AM05 gives a (111) film of Co (about 8 Å thick, with Au for the outermost Co) a magnetic moment of 0.82 μB per atom.
r2SCAN predicts that AgCoAl (I4mm) has a density of states within about 0.2 eV of the Fermi level of 0.435 states/eV per atom and a mean Fermi velocity of 4.753 10⁵ m/s.
PBE predicts that the MgCd2SeTe2(0 1 0) surface (Cm, #8) (9.0 Å film) (remark: doubtful: it includes the strain energy of another functional's geometry) has a surface energy of 0.24 J/m².
PBE gives the SnSi2Ge3(0 1 0) surface (Imm2, #44) (18.2 Å film, hydrogen-capped) an electron affinity of 3.66 eV.
PBEsol gives a sheet of Bi2Te2S an electron affinity of 4.55 eV.
r2SCAN predicts that Ba2ZrHfO6 (P4/mmm, #123) has a volume of 14.7 Å³ per atom.
LDA (VWN) gives the (110) surface of CoNi (P4/mmm) (3.5 Å film) a density of states within about 0.2 eV of the Fermi level of 1.690 states/eV per atom, a spin polarisation near the Fermi level of -73.63 % and a largest spin moment on one atom of 1.789 μB.
PBE gives the TaSiC2(11-20) surface (R3m, #160) (8.0 Å film) a density of states within about 0.2 eV of the Fermi level of 0.226 states/eV per atom.